Computed values

C7H8MnN4O3 (P-1) | r2SCAN+rVV10 | elastic constant (C45) 2.6 GPa | elastic constant (C46) 4.0 GPa | elastic constant (C56) -1.9 GPa